Calculated properties

Crystal & Space group & System & Method & Result & lab value \\
\hline
GaAl2BP4 & No. 6 & -1% isotropic strain within the (001) plane & MACE-MPA-0 (machine-learned potential) & ΔE vs. the undeformed cell 1.367 meV/atom; direction-averaged in-plane stress σip (positive for tension) -1.187 GPa & - \\
rock-salt ZnO & Fm-3m & +0.8% biaxial strain in the (001) plane & HSE06@PBE & calculated minimum vertical band gap 3.712 eV & unstrained ZnO (wurtzite, P63mc): band gap 3.37 eV \\
TaSiC2 & No. 156 & - & SevenNet-0 (machine-learned potential) & elastic tensor component C44 54.70 GPa; νH 0.347; longitudinal wave velocity of the polycrystalline aggregate 6.191 km s⁻¹; transverse acoustic velocity vT in polycrystalline form 2.999 km s⁻¹; ΘD (elastic) 436.0 K & - \\
SmSbTe & No. 129 & +1.5% [110]/[001] shear strain & r2SCAN & DOS within ~0.2 eV of EF 0.985 states/eV per atom; spin polarization near the Fermi level 56.47 %; maximum local spin moment 5.155 Bohr magnetons & - \\
Co2Ni2GeSi3 & No. 6 & - & GFN1-xTB (tight binding) & mean atomic volume 12.9 Å^3/atom & - \\
La3FeAl2O9 & P4/mmm & - & vdW-DF & magnetic moment per atom 0.15 μB per atom & - \\
TaSbSe5 & No. 107 & - & LAK & DOS within ~0.2 eV of EF 0.422 states/eV per atom & - \\
B20 RuGe & - & +0.75% isotropic strain within the (001) plane & PBEsol & min. optical phonon freq. at Γ (imag. as negative) 115.3 1/cm & - \\